Calculated properties

r2SCAN with semicore states predicts that an O atom (bonded to 2 In, 1 Ga and 1 Zn at 2.02 to 2.24 Å) in amorphous InGaZnO₄ cooled from the melt at 270 K/ps (quenched, defect-free, sample ID 3) (remark: such values missed their lab check; a learned potential made the glass) has a C_Q (e²qQ/h) of ¹⁷O of -2.40 MHz.